{"compound": "GaB4As5", "space_group": "I-4", "method": "r²SCAN with spin-orbit coupling", "valley splitting at the valence band maximum (r2SCAN) [meV]": 0.000}
{"compound": "In₃Al₇Sb₁₀", "space_group": "C222, No. 21", "method": "r²SCAN with spin-orbit coupling", "valley splitting at the valence band maximum (r2SCAN) [meV]": 0.000}
{"compound": "wurtzite aluminum arsenide", "space_group": "P6₃mc, No. 186", "method": "r²SCAN with spin-orbit coupling", "valley splitting at the valence band maximum (r2SCAN) [meV]": 0.000}